First-principles data

According to DFT-r2SCAN, WSi₂ (C11b), (114)[11̄0] symmetric tilt GB, Mg on Si site (Si substitutional site, 3.1 Å off the boundary plane, 1 solute/0.82 nm²) (remark: not checked against measurements) has a bulk-to-segregation-site energy difference for the solute, substitutional in bulk WSi₂ as reference (negative = exothermic segregation) of 0.06 eV.